DFT results

YScSn₂ in Pmc2₁, No. 26 | DFT (r2SCAN) | σ_abs/V for a small spherical nanoparticle in water at λ = 400–700 nm: 13 μm²/μm³ | σ_abs/V for a small spherical nanoparticle in water at λ = 700–1350 nm: 6.9 μm²/μm³
NpTiS₃ in Pnma, No. 62 | DFT (r2SCAN) | Np 6d PDOS at E_F (states/eV/Np atom): 0.095 | Np 5f PDOS at E_F (states/eV/Np atom): 0.14 | Ti 3d PDOS at E_F (states/eV/Ti atom): 0.86 | S 3p PDOS at E_F (states/eV/S atom): 0.060